GGA-PBEsol predicts that the (11-20) facet of rhombohedral GaAl₄Sb₅ in R3m (d_slab = 8.7 Å) has a surface formation energy of 0.6 J/m2. GGA-PBE predicts that the (101) facet of tetragonal YCo₂B₂ in I4/mmm (d_slab = 10.0 Å) has a surface formation energy of 2.5 J/m2. PET-OMat-S (machine-learned potential) gives the (001) facet of monoclinic NiCdSb₄ in P2₁/c (d_slab = 6.6 Å) a surface formation energy of 0.3 J/m2. GGA-PBE predicts that the (100) facet of tetragonal ZrVSi in P4/nmm (d_slab = 11.1 Å) has a surface formation energy of 2.5 J/m2. GGA-PBEsol gives the (110) facet of cubic yttrium platinum antimonide in F-43m (d_slab = 11.5 Å) a surface formation energy of 1.3 J/m2. LDA predicts that the (010) facet of monoclinic MgSnO₂ in P2₁/m (d_slab = 7.0 Å) (remark: doubtful: it includes the strain energy of another functional's geometry) has a surface formation energy of 0.9 J/m2. r²SCAN predicts that the (010) facet of orthorhombic ZrTiSi₄ in Amm2 (d_slab = 5.4 Å) has a surface formation energy of 2.1 J/m2. GGA-PBE predicts that the (110) facet of orthorhombic CuSn₄ in Ccce (d_slab = 8.3 Å) (remark: doubtful: it includes the strain energy of another functional's geometry) has a surface formation energy of 0.4 J/m2. TPSS gives the (10-10) facet of hexagonal Mo₃InSe₃ in P6₃/m (d_slab = 15.2 Å) (remark: doubtful: it includes the strain energy of another functional's geometry) a surface formation energy of 0.0 J/m2. GGA-PBE predicts that the (100) facet of monoclinic Pb₂Be₂MgS₅ in C2/m (d_slab = 19.3 Å) has a surface formation energy of 0.1 J/m2. GGA-PBE predicts that the (110) surface of Co2ZnSn in P4/mmm (8.6 Å film) (remark: doubtful: it includes the strain energy of another functional's geometry) has a surface formation energy of 0.9 J/m2. LDA gives the (010) facet of orthorhombic ScInN₂ in Pmmn (d_slab = 4.5 Å) a surface formation energy of 1.2 J/m2. MACE-MPA-0 (machine-learned potential) gives the (001) facet of wolframite-type scandium tantalate (d_slab = 10.1 Å) a surface formation energy of 1.2 J/m2. GGA-PBE predicts that the (100) facet of orthorhombic GaAl₄As₅ in Imm2 (d_slab = 8.0 Å) (remark: doubtful: it includes the strain energy of another functional's geometry) has a surface formation energy of 0.7 J/m2. PW91 gives the (100) facet of tetragonal tin monophosphide (d_slab = 11.6 Å) (remark: doubtful: it includes the strain energy of another functional's geometry) a surface formation energy of 0.6 J/m2. GGA-PBE gives the (010) facet of orthorhombic TiTaWMo in Cmm2 (d_slab = 9.1 Å) (remark: doubtful: it includes the strain energy of another functional's geometry) a surface formation energy of 2.6 J/m2. GGA-PBEsol predicts that the (110) facet of zinc-blende cuprous chloride in F-43m (d_slab = 13.1 Å) (remark: doubtful: the cells may differ in a second way, such as a distortion that only some of them made, so their differences needn't come from the stated change) has a surface formation energy of -0.1 J/m2. GGA-PBE predicts that the (001) facet of B31 rhodium germanide (d_slab = 9.7 Å) (remark: doubtful: it includes the strain energy of another functional's geometry) has a surface formation energy of 1.6 J/m2. MACE-MPA-0 (machine-learned potential) predicts that the (11-20) surface of MgCdSSe in P3m1 (8.3 Å film) has a surface formation energy of 0.4 J/m2. LAK predicts that the (001) facet of orthorhombic barium germanate (d_slab = 19.3 Å) (remark: doubtful: it includes the strain energy of another functional's geometry) has a surface formation energy of 0.5 J/m2. PW91 predicts that the (10-10) surface of wurtzite AlN in P63mc (10.8 Å film) (remark: doubtful: it includes the strain energy of another functional's geometry) has a surface formation energy of 2.1 J/m2. RPBE predicts that the (001) facet of rock-salt zirconium mononitride in Fm-3m (d_slab = 11.5 Å) has a surface formation energy of 1.3 J/m2. GGA-PBEsol predicts that the (11-20) surface of InAlSe3 in R3c (6.6 Å film) has a surface formation energy of 0.4 J/m2. GGA-PBE predicts that the (001) facet of C49 hafnium disilicide (d_slab = 7.3 Å) (remark: doubtful: it includes the strain energy of another functional's geometry) has a surface formation energy of 1.5 J/m2. r²SCAN gives the (11-20) surface of α-LiAlO2 in R-3m (8.5 Å film) (remark: doubtful: it includes the strain energy of another functional's geometry) a surface formation energy of 2.3 J/m2. PET-MAD-S 1.6 (machine-learned potential) predicts that the (0001) surface of Hf3Sb in P63/mmc (10.3 Å film) has a surface formation energy of 1.5 J/m2. GGA-PBEsol gives the (010) surface of MnSbS2Br in C2/m (5.7 Å film) a surface formation energy of 0.6 J/m2. revPBE predicts that the (11-20) facet of trigonal CdHgZnS₃ in P3m1 (d_slab = 8.2 Å) (remark: doubtful: it includes the strain energy of another functional's geometry) has a surface formation energy of 0.2 J/m2. LDA predicts that the (11-20) facet of brizziite (sodium antimonate) (d_slab = 10.7 Å) (remark: doubtful: it includes the strain energy of another functional's geometry) has a surface formation energy of 1.3 J/m2. GGA-PBEsol gives the (001) surface of PtPb4 in Ccce (13.3 Å film) a surface formation energy of 0.6 J/m2. GGA-PBEsol gives the (100) surface of tetragonal SrHfO3 in I4/mcm (5.7 Å film) a surface formation energy of 1.2 J/m2. CHGNet 0.3.0 (machine-learned potential) predicts that the (100) surface of BaLaGaO4 in I4mm (9.9 Å film) has a surface formation energy of 0.7 J/m2.